DFT (PBE) gives a zinc dopant on an indium site (ZnIn) in rhombohedral GaInPAs in R3m, No. 160 (25% Zn doping) a lattice parameter a of 4.094 Å, a cell length c of 20.07 Å, an average distance from the dopant site to its 4 nearest neighbors of 2.429 Å and a volume change per atom of -3.423 %.

DFT (PBEsol) gives the trigonal In$_3$Ni$_2$ (0001) surface in P-3m1, No. 164 (film thickness 10.6 Å) an E$_{surf}$ of 1.20 J/m2.

PET-OMat-S (machine-learned potential) predicts that the Cu2Sb-type manganese aluminum germanide (100) surface in P4/nmm, No. 129 (film thickness 3.9 Å) has an E$_{surf}$ of 1.29 J/m2.

hybrid DFT (HSE06) gives orthorhombic bismuth selenobromide (BiSeBr) in Pnma, No. 62 a computed band gap of 2.35 eV. Measurements on it find an optical gap of 1.54 eV (light polarised E perpendicular to c).

DFT (PBE) gives the (110) surface of Nb2RhGa in Pmmm (6.9 Å film) a DOS within ~0.2 eV of E$_F$ of 0.800 states/eV per atom.

DFT-LDA gives rhombohedral ZnHg$_4$SeTe$_4$ in R3m, No. 160 (remark: doubtful: it includes the strain energy of another functional's geometry) a formation energy of -0.19 eV atom⁻¹.

hybrid DFT (HSE06) gives tetragonal In$_2$AsP in P-4m2, No. 115 a computed band gap of 0.68 eV.

HSE03 gives a 2D sheet of Pt$_3$SnS$_2$Se$_6$ (remark: doubtful: it includes the strain energy of another functional's geometry) an enthalpy of mixing from the two-dimensional end members Pt$_2$SSe$_3$ and Sn$_2$SSe$_3$ of the same structure type of -8.931 meV atom⁻¹.

PET-OMAD-S (machine-learned potential) gives orthorhombic ZnMgCd$_4$PtPd in Fmm2, No. 42 a shear modulus (VRH average) of 40.36 GPa, a Young's modulus E in the Hill approximation of 106.6 GPa, a max. Γ phonon freq. (computed cell) of 265.3 cm-1 and an excess enthalpy over a mechanical mixture of Pmm2 PdPtCd$_4$Zn$_2$ and Pmm2 PdPtCd$_4$Mg$_2$ of -4.447 meV atom⁻¹.

DFT (r2SCAN) predicts that a neutral missing molybdenum atom (VMo) in orthorhombic Pt$_2$MoSi$_3$ in Pmc2$_1$, No. 26 (supercell of 24 atoms) has a DOS within ~0.4 eV of E$_F$ of 0.230 states/eV per atom.

DFT (PBE) gives the monoclinic AlGa$_2$InP$_4$ (010) surface in Cm, No. 8 (film thickness 9.9 Å) an average nearest-neighbor distance of 2.385 Å, a z$_{max}$ − z$_{min}$ of the slab's atomic positions of 8.622 Å and a closest atom–atom distance of 2.331 Å.

HSE06@PBE gives monoclinic GeSiO$_4$ in C2, No. 5 a computed band gap of 6.29 eV.

DFT (PBEsol) predicts that the orthorhombic NiPtGeSi (100) surface in Pmn2$_1$, No. 31 (film thickness 5.3 Å) has an E$_{surf}$ of 1.63 J/m2.

DFT (PBEsol) predicts that orthorhombic Ta$_2$SnCaO$_7$ in Imma, No. 74 has a mean atomic volume of 13.2 Å³/atom.

PBE0 predicts that Sn2SeS3 in P1 (remark: doubtful: it includes the strain energy of another functional's geometry) has an excess enthalpy over a mechanical mixture of I-42d SnS$_2$ and I-42d SnSe$_2$ of 0.719 meV atom⁻¹.

PET-OMAD-S (machine-learned potential) gives the theta-tantalum nitride (11-20) surface in P-6m2, No. 187 (film thickness 7.3 Å) an E$_{surf}$ of 3.09 J/m2.